Simulation summary

a free-standing (100) film of 4 cation layers cut from polar orthorhombic (Pca21) ZrO2 (polar axis c, in-plane lattice relaxed, with areas as cut, bare) was studied in r²SCAN+rVV10 (remark: not checked against measurements), where its effective coordination number in cation layer 1 (counted from the face with the higher vacuum level) equals 5.0, its effective coordination number in cation layer 2 (counted from the face with the higher vacuum level) equals 6.6, its effective coordination number in cation layer 3 (counted from the face with the higher vacuum level) equals 6.2 and its effective coordination number in cation layer 4 (counted from the face with the higher vacuum level) equals 4.9.
Within r²SCAN+rVV10, a free-standing (101) slab of tetragonal (P42/nmc) HfO₂ with 5 cation layers (indexed in a 3.6 × 3.6 × 5.2 Å basis, double-sided replacement of oxygen with NH, 2 per side per 45 Å² cell) (remark: not checked against measurements; it may have no barrier to the lower form; only metastable) is found to have an effective coordination number in cation layer 1 (counted from the surface, mean of both faces) of 6.3, an effective coordination number in cation layer 2 (counted from the surface, mean of both faces) of 7.1 and an effective coordination number in cation layer 3 (counted from the surface, mean of both faces) of 7.0.